First-principles data

Formula, Space group, Case, Theory, Remark, Result
ZnAgCd2, P4mm, -, AM05, -, N(E) within ~0.2 eV of E_F 0.281 states/eV per atom; average v_F 11.08 10⁵ m/s
NbHfCN, R3m, -, PBEsol, -, "N(E) within ~0.2 eV of E_F 0.326 states/eV per atom; average v_F 6.837 10⁵ m/s; intraband plasma frequency ω_p (isotropic average) 6.441 eV; basal-plane Drude plasma energy ħω_p 7.011 eV; ħω_p,c 5.111 eV; direction-averaged ρλ 9.057 10⁻¹⁶ Ω m²"
Nb5VIn2, I4/mmm, -, LDA (VWN), -, N(E) within ~0.2 eV of E_F 0.627 states/eV per atom
TaNi6Sb, Cmmm, on the lattice of Ni6BiSb, PBEsol, -, N(E) within ~0.2 eV of E_F 0.593 states/eV per atom
InAgAu4, C2/m, -0.8% uniaxial strain along [001], vdW-DF3-opt1, -, N(E) within ~0.2 eV of E_F 0.307 states/eV per atom
HgPtTi, P4/nmm, +1.2% shear strain between [100] and [001], LDA, -, N(E) within ~0.2 eV of E_F 0.914 states/eV per atom; strain energy 0.521 meV/atom; shear stress τ 0.886 GPa
PbHf2, I4/mcm, -, LDA, -, N(E) within ~0.2 eV of E_F 0.407 states/eV per atom
In3VZr2, R-3m, -, r²SCAN, -, N(E) within ~0.2 eV of E_F 0.546 states/eV per atom; spin polarization around the Fermi energy 17.94 %; maximum site-projected spin moment 2.129 Bohr magnetons
TiMnTe4, P-3m1, at 2 GPa, r²SCAN, -, N(E) within ~0.2 eV of E_F 0.498 states/eV per atom; spin polarization around the Fermi energy 48.27 %; maximum site-projected spin moment 3.545 Bohr magnetons
hcp Ru, P63/mmc, -1% uniaxial strain along [1-100], LDA (VWN)+SOC, -, N(E) within ~0.2 eV of E_F 0.801 states/eV per atom; average v_F 6.521 10⁵ m/s
Ge2W, I4/mmm, -, HISS, -, N(E) within ~0.2 eV of E_F 0.083 states/eV per atom
Cu4LaBa, P6/mmm, -, HSE12s, doubtful, N(E) within ~0.2 eV of E_F 0.576 states/eV per atom
PdGe2, Pnnm, -, GAM, -, N(E) within ~0.2 eV of E_F 0.367 states/eV per atom
Hf2N, I4_1/amd, -, r2SCAN+SOC, -, N(E) within ~0.2 eV of E_F 0.414 states/eV per atom; energy difference ΔE with respect to the P-3m1 phase 44.53 meV/atom
In4NAs2P, R3m, -, HSE12s, -, N(E) within ~0.2 eV of E_F 0.053 states/eV per atom
ZnTi2N, P6_3/mmc, -1% biaxial strain in the (0001) plane, WC, -, N(E) within ~0.2 eV of E_F 0.585 states/eV per atom
rutile VO2, P42/mnm, at 2.5 GPa, MS-PBEl, -, N(E) within ~0.2 eV of E_F 0.426 states/eV per atom; spin polarization around the Fermi energy 100 %; maximum site-projected spin moment 1.134 Bohr magnetons
Mo2WTa2C5, P3m1, -, r²SCAN, -, N(E) within ~0.2 eV of E_F 0.410 states/eV per atom
V3Si, Pm-3m, -, LDA, -, N(E) within ~0.2 eV of E_F 1.384 states/eV per atom; average v_F 1.846 10⁵ m/s
AuPd2Sc3, P4/mmm, on the lattice of Sc3Pd2Cu, SG4, -, N(E) within ~0.2 eV of E_F 0.737 states/eV per atom
VTaCB, P-6m2, on the lattice of VTaCN, LDA, -, N(E) within ~0.2 eV of E_F 0.323 states/eV per atom; average v_F 4.577 10⁵ m/s
NbN2F4, P-1, -, rVV10, -, N(E) within ~0.2 eV of E_F 0.556 states/eV per atom; shear modulus (VRH average) 8.18 GPa; Young's modulus (Voigt–Reuss–Hill average) 21.23 GPa; ν (Hill average) 0.298
Mn2MoSi, Fm-3m, -, LDA, -, N(E) within ~0.2 eV of E_F 0.605 states/eV per atom; average v_F 2.190 10⁵ m/s; shear modulus (VRH average) 130.2 GPa; Young's modulus (Voigt–Reuss–Hill average) 341.4 GPa; elastic stiffness c11 479.0 GPa; elastic stiffness c12 212.6 GPa
Y2NiAuC, P4/mmm, -, r²SCAN, -, "N(E) within ~0.2 eV of E_F 0.608 states/eV per atom; intraband plasma frequency ω_p (isotropic average) 4.623 eV; basal-plane Drude plasma energy ħω_p 3.973 eV; ħω_p,c 5.704 eV; direction-averaged ρλ 11.87 10⁻¹⁶ Ω m²; ρ_0λ within the basal plane 16.49 10⁻¹⁶ Ω m²"
Al3ZnY2, P3m1, on the lattice of Y2ZnGa3, HSEsol+SOC, -, N(E) within ~0.2 eV of E_F 0.392 states/eV per atom
BaPdZn3, I4mm, -, HSE06, -, N(E) within ~0.2 eV of E_F 0.436 states/eV per atom
ScCa2O3, Immm, -, LDA, -, N(E) within ~0.2 eV of E_F 0.271 states/eV per atom
Co2CaSi2, I4/mmm, +2% uniaxial strain along [110], HSE06, -, "N(E) within ~0.2 eV of E_F 0.223 states/eV per atom; strain energy 4.668 meV/atom; uniaxial stress (+ tensile, − compressive) 5.019 GPa"
ZrY2P3, I4/mmm, +0.5% biaxial strain in the (001) plane, N12, -, N(E) within ~0.2 eV of E_F 0.251 states/eV per atom; strain energy 0.801 meV/atom; mean in-plane normal stress in the tension-positive convention 1.479 GPa
Sr2AlAu, Amm2, -, MS-B86bl, -, N(E) within ~0.2 eV of E_F 0.753 states/eV per atom; average v_F 4.033 10⁵ m/s
V2Cr3, I4/mmm, -1% biaxial strain in the (110) plane, LDA, -, N(E) within ~0.2 eV of E_F 0.613 states/eV per atom; strain energy 2.784 meV/atom; mean in-plane normal stress in the tension-positive convention -3.807 GPa
Cd2AgSc, Fm-3m, +0.8% biaxial strain in the (111) plane, HSEsol, -, N(E) within ~0.2 eV of E_F 0.376 states/eV per atom; average v_F 6.788 10⁵ m/s; strain energy 1.441 meV/atom; mean in-plane normal stress in the tension-positive convention 1.484 GPa